We ran LAK + Boltzmann transport with a constant mean free path on B19 IrW (Pmma, no. 51) (r2SCAN-relaxed structure, b < a < c) (remark: the same calculation in r2SCAN missed its lab check) and found that its normal Hall coefficient at 295 K (low field along a, negative for n-type conduction) is 1.83 ×10⁻¹⁰ m³/C, its ordinary Hall coefficient for B ∥ b and ωcτ ≪ 1 at 295 K (RH < 0 for electrons) is 1.76 ×10⁻¹⁰ m³/C, its 295 K low-field ordinary Hall coefficient (B along c, electrons negative, holes positive) is 0.555 ×10⁻¹⁰ m³/C and its low-field ordinary Hall constant at 295 K, averaged over field directions (positive if hole-like) is 1.38 ×10⁻¹⁰ m³/C.

We ran RPBE + Boltzmann transport with electron-phonon scattering on rock-salt yttrium monobismuthide (remark: the same calculation in r2SCAN missed its lab check on Hall coefficients for a constant mean free path; without dispersion, so weakly bound layers or chains may lie too far apart) and found that its low-field ordinary Hall constant at 295 K (positive if hole-like) is 13.4 ×10⁻¹⁰ m³/C and its Hall mobility limited by electron-phonon scattering at T = 295 K is 51 cm²/(V s).

We ran LAK + Boltzmann transport with a constant mean free path on Pb3NiLu5 (P6_3/mcm, no. 193) (DFT-r2SCAN optimised crystal structure) (remark: the same calculation in r2SCAN missed its lab check) and found that its normal Hall coefficient at 295 K (low field along a, negative for n-type conduction) is -6.78 ×10⁻¹⁰ m³/C, its 295 K low-field ordinary Hall coefficient (B along c, electrons negative, holes positive) is -4.22 ×10⁻¹⁰ m³/C and its low-field ordinary Hall constant at 295 K, averaged over field directions (positive if hole-like) is -5.92 ×10⁻¹⁰ m³/C.

When SnZn5La2 (Cmcm, no. 63) (relaxed using the r2SCAN functional, a the shortest axis and b the longest) is calculated with HSE06 + Boltzmann transport with a constant mean free path (remark: the same calculation in r2SCAN missed its lab check; the mean Hall coefficient's sign depends on the scattering that is assumed; so anisotropic that a polycrystal's value can lie far from the mean), the normal Hall coefficient at 295 K (low field along a, negative for n-type conduction) is -3.79 ×10⁻¹⁰ m³/C, the ordinary Hall coefficient for B ∥ b and ωcτ ≪ 1 at 295 K (RH < 0 for electrons) is 2.73 ×10⁻¹⁰ m³/C, the 295 K low-field ordinary Hall coefficient (B along c, electrons negative, holes positive) is 1.32 ×10⁻¹⁰ m³/C and the low-field ordinary Hall constant at 295 K, averaged over field directions (positive if hole-like) is 0.090 ×10⁻¹⁰ m³/C.

When Ir4Ba3Ge16 (I4/mmm, no. 139) (DFT-r2SCAN optimised crystal structure) is calculated with LAK + Boltzmann transport with a constant mean free path (remark: the same calculation in r2SCAN missed its lab check; a component's sign depends on the scattering that is assumed), the normal Hall coefficient at 295 K (low field along a, negative for n-type conduction) is 1.71 ×10⁻¹⁰ m³/C, the 295 K low-field ordinary Hall coefficient (B along c, electrons negative, holes positive) is -3.52 ×10⁻¹⁰ m³/C and the low-field ordinary Hall constant at 295 K, averaged over field directions (positive if hole-like) is -0.032 ×10⁻¹⁰ m³/C.

We ran LAK + Boltzmann transport with a constant relaxation time on Pd3NaO4 (Pm-3n, no. 223) (DFT-r2SCAN optimised crystal structure) (remark: the same calculation in r2SCAN missed its lab check on Hall coefficients for a constant mean free path) and found that its low-field ordinary Hall constant at 295 K (positive if hole-like) is 2.82 ×10⁻¹⁰ m³/C.

When MoYC2 (Pnma, no. 62) (r2SCAN-relaxed structure, b < a < c) is calculated with r2SCAN + Boltzmann transport with a constant mean free path (remark: this method missed its lab check; the mean Hall coefficient's sign depends on the scattering that is assumed; the bands' parts of the mean Hall coefficient nearly cancel, so unequal scattering could change even its sign), the normal Hall coefficient at 295 K (low field along a, negative for n-type conduction) is 1.34 ×10⁻¹⁰ m³/C, the ordinary Hall coefficient for B ∥ b and ωcτ ≪ 1 at 295 K (RH < 0 for electrons) is -6.22 ×10⁻¹⁰ m³/C, the 295 K low-field ordinary Hall coefficient (B along c, electrons negative, holes positive) is 4.45 ×10⁻¹⁰ m³/C and the low-field ordinary Hall constant at 295 K, averaged over field directions (positive if hole-like) is -0.145 ×10⁻¹⁰ m³/C.

When orthorhombic PtSi (Pnma) (r2SCAN structure, axes b < a < c) is calculated with LAK + Boltzmann transport with a constant mean free path (remark: the same calculation in r2SCAN missed its lab check; the lattice has imaginary phonons at 295 K in one or more functionals; the mean Hall coefficient's sign depends on the scattering that is assumed), the normal Hall coefficient at 295 K (low field along a, negative for n-type conduction) is 1.47 ×10⁻¹⁰ m³/C, the ordinary Hall coefficient for B ∥ b and ωcτ ≪ 1 at 295 K (RH < 0 for electrons) is -4.28 ×10⁻¹⁰ m³/C, the 295 K low-field ordinary Hall coefficient (B along c, electrons negative, holes positive) is 0.566 ×10⁻¹⁰ m³/C and the low-field ordinary Hall constant at 295 K, averaged over field directions (positive if hole-like) is -0.748 ×10⁻¹⁰ m³/C.

When RhGe4 (P3121) (r2SCAN structure) is calculated with r2SCAN + spin-orbit coupling + Boltzmann transport with a constant relaxation time (remark: the same calculation in r2SCAN missed its lab check on Hall coefficients for a constant mean free path; so anisotropic that a polycrystal's value can lie far from the mean), the normal Hall coefficient at 295 K (low field along a, negative for n-type conduction) is 11.2 ×10⁻¹⁰ m³/C, the 295 K low-field ordinary Hall coefficient (B along c, electrons negative, holes positive) is 24.2 ×10⁻¹⁰ m³/C and the low-field ordinary Hall constant at 295 K, averaged over field directions (positive if hole-like) is 15.5 ×10⁻¹⁰ m³/C.

When hexagonal barium titanium selenide (DFT-r2SCAN optimised crystal structure) is calculated with LAK + Boltzmann transport with a constant relaxation time (remark: the same calculation in r2SCAN missed its lab check on Hall coefficients for a constant mean free path; without dispersion, so weakly bound layers or chains may lie too far apart; its Fermi surface is small, so slight doping could change this greatly; so anisotropic that a polycrystal's value can lie far from the mean), the normal Hall coefficient at 295 K (low field along a, negative for n-type conduction) is -9.05 ×10⁻¹⁰ m³/C, the 295 K low-field ordinary Hall coefficient (B along c, electrons negative, holes positive) is 140 ×10⁻¹⁰ m³/C and the low-field ordinary Hall constant at 295 K, averaged over field directions (positive if hole-like) is 40.8 ×10⁻¹⁰ m³/C.

When La7Ni3 (P63mc) (r2SCAN structure) is calculated with r2SCAN + spin-orbit coupling + Boltzmann transport with a constant relaxation time (remark: the same calculation in r2SCAN missed its lab check on Hall coefficients for a constant mean free path), the normal Hall coefficient at 295 K (low field along a, negative for n-type conduction) is 3.49 ×10⁻¹⁰ m³/C, the 295 K low-field ordinary Hall coefficient (B along c, electrons negative, holes positive) is -10.7 ×10⁻¹⁰ m³/C and the low-field ordinary Hall constant at 295 K, averaged over field directions (positive if hole-like) is -1.24 ×10⁻¹⁰ m³/C.

We ran LAK + Boltzmann transport with a constant relaxation time on ZrGa2-type TiAl2 (relaxed using the r2SCAN functional, a the shortest axis and b the longest) (remark: the same calculation in r2SCAN missed its lab check on Hall coefficients for a constant mean free path) and found that its normal Hall coefficient at 295 K (low field along a, negative for n-type conduction) is -5.91 ×10⁻¹⁰ m³/C, its ordinary Hall coefficient for B ∥ b and ωcτ ≪ 1 at 295 K (RH < 0 for electrons) is -2.69 ×10⁻¹⁰ m³/C, its 295 K low-field ordinary Hall coefficient (B along c, electrons negative, holes positive) is 0.961 ×10⁻¹⁰ m³/C and its low-field ordinary Hall constant at 295 K, averaged over field directions (positive if hole-like) is -2.55 ×10⁻¹⁰ m³/C.

When GaPtCa (Pnma, no. 62) (r2SCAN-relaxed structure, b < a < c) is calculated with HSE06 + Boltzmann transport with a constant mean free path (remark: the same calculation in r2SCAN missed its lab check; the mean Hall coefficient's sign depends on the scattering that is assumed; so anisotropic that a polycrystal's value can lie far from the mean), the normal Hall coefficient at 295 K (low field along a, negative for n-type conduction) is 0.549 ×10⁻¹⁰ m³/C, the ordinary Hall coefficient for B ∥ b and ωcτ ≪ 1 at 295 K (RH < 0 for electrons) is -1.88 ×10⁻¹⁰ m³/C, the 295 K low-field ordinary Hall coefficient (B along c, electrons negative, holes positive) is 1.01 ×10⁻¹⁰ m³/C and the low-field ordinary Hall constant at 295 K, averaged over field directions (positive if hole-like) is -0.109 ×10⁻¹⁰ m³/C.

We ran HSE06 + Boltzmann transport with a constant relaxation time on Sn3Ti2 (Cmce, no. 64) (relaxed using the r2SCAN functional, a the shortest axis and b the longest) (remark: the same calculation in r2SCAN missed its lab check on Hall coefficients for a constant mean free path; the mean Hall coefficient's sign depends on the scattering that is assumed; so anisotropic that a polycrystal's value can lie far from the mean) and found that its normal Hall coefficient at 295 K (low field along a, negative for n-type conduction) is -2.37 ×10⁻¹⁰ m³/C, its ordinary Hall coefficient for B ∥ b and ωcτ ≪ 1 at 295 K (RH < 0 for electrons) is -2.79 ×10⁻¹⁰ m³/C, its 295 K low-field ordinary Hall coefficient (B along c, electrons negative, holes positive) is -12.7 ×10⁻¹⁰ m³/C and its low-field ordinary Hall constant at 295 K, averaged over field directions (positive if hole-like) is -5.94 ×10⁻¹⁰ m³/C.

We ran PBEsol + Boltzmann transport with a constant mean free path on Y3Ni7B2 (P63/mmc) (r2SCAN structure) (remark: the same calculation in r2SCAN missed its lab check) and found that its normal Hall coefficient at 295 K (low field along a, negative for n-type conduction) is -5.91 ×10⁻¹⁰ m³/C, its 295 K low-field ordinary Hall coefficient (B along c, electrons negative, holes positive) is -4.90 ×10⁻¹⁰ m³/C and its low-field ordinary Hall constant at 295 K, averaged over field directions (positive if hole-like) is -5.58 ×10⁻¹⁰ m³/C.

When Ni9Ti2Zr (R-3m, no. 166) (DFT-r2SCAN optimised crystal structure) is calculated with r2SCAN + Boltzmann transport with a constant relaxation time (remark: this method missed its lab check on Hall coefficients for a constant mean free path; the mean Hall coefficient's sign depends on the scattering that is assumed; so anisotropic that a polycrystal's value can lie far from the mean), the normal Hall coefficient at 295 K (low field along a, negative for n-type conduction) is 0.066 ×10⁻¹⁰ m³/C, the 295 K low-field ordinary Hall coefficient (B along c, electrons negative, holes positive) is 49.8 ×10⁻¹⁰ m³/C and the low-field ordinary Hall constant at 295 K, averaged over field directions (positive if hole-like) is 16.6 ×10⁻¹⁰ m³/C.